First-principles data

* adsorbate-free W(110), surface W atom (bonded to 10 W, and to Cl of the adsorbate; level with the adsorbate-free surface's top heavy atom; one of 2 alike) beside reacted SiH3Cl (split into SiH3 (on W) and Cl (on W)), coverage 0.88 per nm²: RPBE ΔSCF on r2SCAN+rVV10 geometries (remark: its lab check passed, but had no case like this; other products may be lower) W 4f7/2 core-level binding energy (CLBE, Fermi-level reference, aligned to one measured peak) 31.25 eV, tungsten 4f7/2 core-electron binding energy shift (ΔCEBE) from the same level in the substrate -0.15 eV
* Si1 Ti1 (Pnma), P at an interstitial site, under 1 bar of P2, if no compound forms: RPBE on rescaled r2SCAN geometries (remark: not checked against measurements) log10 of the equilibrium concentration of dissolved P in atoms per host atom at 100 °C -34.4, log10 of the equilibrium concentration of dissolved P in atoms per host atom at 400 °C -21.3, log10 of the equilibrium concentration of dissolved P in atoms per host atom at 800 °C -15.2
* amorphous In-Ga-Zn-O (In:Ga:Zn = 1:4:1), Ga atom (neighbours O at 1.80, 1.84, 1.88 and 1.90 Å; nearest metal Ga at 2.87 Å; 1.88 Å from the defect) at an O vacancy (charge +2; the missing O was bonded to 2 Ga and 1 Zn; nearest metals Ga at 1.9 Å, Zn at 2.1 Å, Ga at 2.6 Å, Ga at 3.4 Å and Ga at 3.4 Å): r2SCAN (remark: such values missed their lab check; a learned potential made the glass; includes a lasting rearrangement of the glass) ⁷¹Ga quadrupolar coupling constant C_Q 27.5 MHz, η$_Q$ 0.44
* ZrSSe-on-PtSe$_2$ bilayer, with the ZrSSe layer ordered S-Zr-Se upward, going from AbC AbC to AbC BcA stacking by sliding, sites lettered from the bottom, anions in capitals, strained to a common lattice: LDA (remark: not checked against measurements) cell parameter a 3.668 Å, Δ(V$_{vac}$,top − V$_{vac}$,bottom) -168.4 mV, switchable vertical polarization in 2D (half the absolute difference in areal dipole density between the two states) 0.745 pC/m, sliding energy barrier from AbC AbC stacking 41.48 meV per unit cell, areal sliding energy barrier out of AbC AbC stacking 3.560 meV/Å^2, interlayer sliding barrier out of the AbC BcA stacking 5.62 meV per unit cell
* complex of one oxygen vacancy and 2 hydrogen atoms near the a-La$_2$O$_3$/a-SiO$_2$ interface, 1.8 Å into the amorphous La2O3 from interface 1: HSE06 (remark: one site in one model) total spin magnetic moment (q = +1) 1 μB, peak single-atom spin from Hirshfeld population analysis, on La, in the +1 charge state 0.21 μB
* substrate-free (0001) slab of 4 cation planes cut from hexagonal La$_2$O$_3$ (space group P-3m1), indexed on a 3.9 × 3.9 × 6.1 Å cell, 2×2 cell, with 1 × (O replaced by 2 F) on each face per 53 Å² cell: r2SCAN+rVV10 (remark: not checked against measurements; it may have no barrier to the lower form; only metastable) average M–F_3c bond length at the higher-vacuum-level surface 2.54 Å, avg. F Bader charge (bound to 3 cations, higher-E$_{vac}$ face) -0.82 e, average M–O_3c bond length at the higher-vacuum-level surface 2.33 Å, avg. O Bader charge (bound to 3 cations, higher-E$_{vac}$ face) -1.36 e, average M–O_4c bond length at the higher-vacuum-level surface 2.41 Å, avg. O Bader charge (bound to 4 cations, higher-E$_{vac}$ face) -1.35 e
* monoclinic Ga$_2$O$_3$, substitutional Rh on the Ga site, on the Ga site with 6 O neighbours at a mean 2.00 Å, net spin 1 μB at charge +1 and 0 μB at charge 0: DD-r2SCAN (remark: the host also self-traps holes; such barriers missed their lab check, and real ones can be far lower) classical hole-capture energy barrier from the crossing of the configuration-coordinate curves, initial charge 0 0.58 eV, hole capture barrier from Marcus theory (initial charge state 0) 0.51 eV
* hydrogen-free a-SiOC containing 9 at.% carbon (Si$_{42}$C$_{10}$O$_{64}$ cell), reaction Si-C + HBr → Si-Br + H-C of one molecule with one Si-C bond, at one 1.89 Å bond picked as typical, with the attacked Si bonded to 2 O and 2 C, and the leaving C to 4 Si at angles of 82°, 112° and 120° to the bond: rev-vdW-DF2 on r2SCAN+rVV10 geometries (remark: the same calculation in r2SCAN+rVV10 missed its lab check on reaction energies; the glass is a bond-switching model) overall reaction energy from the free gas molecule and guest-free glass to the product (negative if downhill) 1.36 eV
* bulk diffusion of Mn in Ru: r2SCAN (remark: this method missed its lab check) relative energy of substitutional Mn, referenced to the most stable Mn state there 0.00 eV, excess energy of the Mn_Ru–V_Ru defect complex over the most favorable Mn state there 2.76 eV
* vacancy-compensated Zn-doped Pca2₁ ZrO$_2$, Zn on 3.12% of cation sites and vacancies on 1.56% of O sites, (001) film at -2% biaxial strain, one quasi-random Zr31ZnO63 cell, uniform polarization reversal with the polar and spacer layers swapping roles: HSE06 on r2SCAN+rVV10 geometries calculated band gap E$_g$ (at the transition state) 5.2 eV
* an O vacancy with added Cl near the interface of HfSiO4 on Si(001), 0.4 Å into the amorphous HfSiO4 from interface 1, the upper (001) face of Si against HfSiO4: HSE06 (remark: one site in one model; not checked against measurements) passivation energy relative to Cl$_2$ molecules (negative if exothermic) with the Fermi level at Si midgap -1.21 eV, HCl passivation energy E$_{pass}$ with 1/2 H$_2$ evolved (E$_F$ = E$_v$ + E$_g$/2 of Si, exothermic if negative) -0.23 eV
* adsorbate-free Mo(110), C atom (in CH3; bonded to 3 H, and to 3 Mo of the surface) of reacted ZnMe2 (split into CH3Zn (on Mo) and CH3 (on Mo)), coverage 0.89 per nm²: RPBE ΔSCF on r2SCAN+rVV10 geometries (remark: not checked against measurements; other products may be lower) ΔBE(C 1s) + Φ(adsorbate-free surface), relative to C coordinated to 3 H and one Zn in gaseous ZnMe2 -0.86 eV
* alpha-quartz SiO$_2$, Sn–Cu defect pair (Sn$_\text{Si}$–Cu$_\text{i}$), charge +2, spin 1/2, about C1 symmetry, nucleus: Cu with 4 O at 1.87 to 2.22 Å, part of the defect and with the most spin: r2SCAN on HSE06 geometries spin density integrated over the atom's Voronoi cell 0.700 electrons
* cleavage of hydrogen from surface-bound Mo(OH)Cl$_4$, with MoOCl$_4$ and H both staying adsorbed, on Mo$_5$Si$_3$(110) terminated by silicon: rev-vdW-DF2 (remark: this method missed its lab check) transition-state energy relative to the adsorbed reactant 0.82 eV
* monoclinic HfO$_2$, F–Sn defect pair (F$_\text{O}$–Sn$_\text{Hf}$), charge 0, spin 1/2, on the O site with 3 Hf at a mean 2.08 Å, about C1 symmetry, nucleus: O with 3 Hf at 2.13 to 2.21 Å and 1 Sn at 2.21 Å, 2.21 Å from the atom with the most spin: r2SCAN on HSE06 geometries (remark: this charge is never the stable one; in a test radical the isotropic part was over 25% off the all-electron value) isotropic ¹⁷O HFCC -94.7 MHz, anisotropic ¹⁷O hyperfine coupling constant b (A∥ = a + 2b) -12.7 MHz
* am-Ta$_2$O$_5$ with a surface OH concentration of 4.7 per nm², surface O atom (bonded to 2 H and Ta; donating an H bond to Cl; 2.0 Å below the adsorbate-free surface's top heavy atom) beside reacted HCl (split into Cl (on Ta) and H (on O)), coverage 0.79 per nm²: r2SCAN ΔSCF on r2SCAN+rVV10 geometries (remark: its lab check passed, but had no case like this; one small patch, and a learned potential made the glass; the surface is metastable, as it has a lower form; other products may be lower) O 1s core ionization energy (relative to the vacuum level of the surface with no adsorbate, calibrated using one experimental peak) 538.77 eV, oxygen 1s core-electron binding energy shift (ΔCEBE) from the same level in the substrate 3.54 eV, initial-state contribution to the O 1s core-level shift relative to the substrate peak 1.50 eV, final-state relaxation term in BE(O 1s) − BE(substrate O 1s) 2.04 eV
* m-HfO$_2$ (001) slab in vacuum (P21/c, 6 cation layers), 2×1 cell, bare, doped with 2 In for Hf and 1 O vacancy per 53 Å² cell, dopants in the middle layers: one-shot HSE06 on r2SCAN+rVV10 orbitals and geometries (remark: not checked against measurements; the k-mesh can miss a band edge) ionization energy of the surface with the higher vacuum level 8.18 eV, ionization potential (IP) at the face with the lower vacuum level 7.67 eV, electron affinity χ on the side with the higher vacuum level 4.10 eV, electron affinity relative to the lower of the film's two vacuum levels 3.59 eV, calculated band gap E$_g$ (counting any surface states) 4.1 eV
* an intermediate of the gas-phase ligand exchange Sc(MeCp)3 + AlCl3 → Sc(MeCp)2Cl + Al(MeCp)Cl2, singlet, with both the old and the new bonds: ωB97X-D3(BJ) Al-C bond distance (bond that forms during the reaction) 2.03 Å, Al-C MBO (bond formed on reaction) 0.99
* polar Pca2_1 ZrO$_2$(001) slab between the Ti faces of two TiN(111) electrodes shorted together, 8 cation planes thick, rock-salt TiN strained to fit the film, abrupt single-domain model, polarization counted from cubic fluorite, with 1/2 N added for each outermost cation at its top interface, at the top electrode: PBEsol with a finer k-mesh on r2SCAN+rVV10 geometries (remark: the same calculation in r2SCAN+rVV10 missed its lab check; a band edge is near the Fermi level in r2SCAN+rVV10, so carriers may spill into the film; electrons in the film probably pin an interface's barrier; includes any change in the interface's bonding) change in electron Schottky barrier height on polarization reversal (P away from minus toward the electrode) 0.37 eV
* β-Si$_3$N$_4$, substitutional Ag on the Si site, charge -1, spin 1, about Cs symmetry, nucleus: N with 2 Si at 1.69 Å and 1 Ag at 2.03 Å, 2.03 Å from the atom with the most spin: HSE06 integrated p spin density inside the atomic PAW sphere 0.248 electrons
* ordered Hf$_{0.5}$Zr$_{0.5}$O$_2$ (Pc), N–Ta defect pair (N$_\text{O}$–Ta$_\text{Hf}$), polar orthorhombic phase, Hf and Zr in alternate (001) planes, charge -1, spin 1/2, on the O site with 2 Hf and 2 Zr at a mean 2.19 Å, about C1 symmetry, nucleus: Zr with 7 O at 2.04 to 2.25 Å, 3.46 Å from the atom with the most spin: HSE06 (remark: hardly checked against measurements for such a metal; the isotropic part is numerically unsure by about 3 MHz; the isotropic part lacks core polarization) a$_{iso}$(⁹¹Zr) -12.2 MHz
* bond-breaking step that turns adsorbed CH$_3$CH$_2$CCHCHCHCH into adsorbed CH$_3$CH$_2$CCHCCHCH plus hydrogen adatom on Co/Si-terminated CoSi$_2$(110): RPBE//rev-vdW-DF2 transition-state energy relative to the adsorbed reactant 0.32 eV
* Al1 N1 (P6$_3$mc), (10$\bar{1}$0) cleavage through a layer of substitutional Sn on Al sites, wurtzite structure, 1.62 Sn per nm² or 1 per 4 primitive cells of the plane, neutral cell, cut between atomic planes 1.79 Å apart, with Al and N outermost on both sides: PBEsol on rescaled r2SCAN geometries (remark: not checked against measurements; may depend on the slab's thickness) change in relaxed work of separation per Sn atom (bulk-to-surface segregation energy, negative if embrittling) -3.03 eV, relaxed (W$_{sep}$ − W$_{sep}$,pure)/W$_{sep}$,pure -16.6 %, relaxed work of separation W$_{sep}$ (both surfaces combined) 3.91 J/m^2
* corundum (Al$_2$O$_3$), Cl–Cl defect pair (Cl$_\text{O}$–Cl$_\text{O}$), charge +1, spin 1/2, about C1 symmetry, nucleus: O with 4 Al at 1.80 to 2.01 Å, 1.8 Å from the atom with the most spin: PBEsol on HSE06 geometries (remark: this charge is never the stable one; the sign means little, as η is near 1) electric quadrupole interaction constant eQV_zz/h of O-17 -1.53 MHz
* NaCl (Fm-3m), in tension along [111], other stresses relaxed: r2SCAN (remark: not checked against measurements; in r2SCAN an instability sets in before the peak) critical engineering strain ε$_c$ at peak tensile stress 52.5 %
* Ir (Fm$\bar{3}$m), (111) cleavage through a layer of substitutional In on Ir sites, 3.91 In per nm² or 1 per 4 primitive cells of the plane, neutral cell, cut between atomic planes 2.22 Å apart: r2SCAN (remark: this method missed its lab check) change in relaxed work of separation per In atom (bulk-to-surface segregation energy, negative if embrittling) -1.56 eV, relaxed (W$_{sep}$ − W$_{sep}$,pure)/W$_{sep}$,pure -19.4 %
* shorted capacitor of polar (Pca21) Hf0.5Zr0.5O2 (001) on Ti-ended TiN(111) and under Al(111), 8 cation planes thick, ordered alloy, rock-salt TiN and fcc Al strained to fit the film, abrupt single-domain model, polarization counted from cubic fluorite, polarized away from the top interface: HSE06 band edges on the r2SCAN+rVV10 line-up (remark: this method missed its lab check; the top electrode is strained by up to 6.9%; an electrode reconstructed; the film became distorted at an interface) Φ$_n$ (P pointing away from the interface) 1.72 eV, n-type SBH (polarization into the interface) 0.80 eV, hole Schottky barrier height with polarization pointing away from the interface 3.99 eV, E$_F$ − E$_V$ at the interface that the polarisation points towards 4.91 eV
* bare Ni(111) substrate, ordered monolayer of the carboxylic acid C7HF5O2 (R-COOH → RCOO* + ½ H2, R = pentafluorophenyl), 3.21 molecules per nm², 2 per cell: r2SCAN+rVV10 on rev-vdW-DF2 geometries (remark: not checked against measurements; uncertain by about 0.2 μB) spin moment change Δm$_s$ of the FM slab on coating 0.0 μB per molecule
* H_i defect in amorphous Ga-Zn oxide, cation ratio Ga:Zn = 2:1, 168-atom sample no. 8, Fermi level at the conduction band minimum, against ½H2: HISS (remark: a learned potential made the glass; not checked against measurements; includes a lasting rearrangement of the glass) minimum formation energy across sites in the -1 charge state (O–H configuration with two electrons trapped nearby) -0.45 eV
* ZB GaAs, antisite Ga on the As sublattice, in its lowest form at each charge: DD-r2SCAN (remark: the spin is unsure) V$_{rel}$ (q = 0) 7.1 Å^3, rate of change of formation energy with (001) in-plane biaxial tensile strain at charge 0 -38 meV/%, lowest slope of formation energy vs. tensile strain among defect orientations, uniaxial stress along [110], charge 0 -50 meV/%, rate of change of the formation energy with uniaxial-stress tensile strain along [110], q = 0, highest value over orientations 13 meV/%
* MoN (Pnma), Cr migration by the vacancy mechanism, on Mo's site, paired with a vacancy of Mo, axes b < c < a: r2SCAN (remark: not checked against measurements; the perfect host can distort, which makes this less sure) binding energy of the solute–vacancy pair (positive values mean binding) 0.21 eV
* a-InGaO (In:Ga = 2:1), Ga atom (bonded to 6 O; 2.40 Å from the defect) at interstitial H (charge +1; as a hydroxyl; nearest metals Ga at 2.4 Å, Ga at 2.4 Å, Ga at 2.4 Å, In at 2.8 Å and In at 2.9 Å): r2SCAN (remark: such values missed their lab check; a learned potential made the glass) ⁷¹Ga quadrupolar coupling constant C_Q 11.6 MHz, η$_Q$ 0.42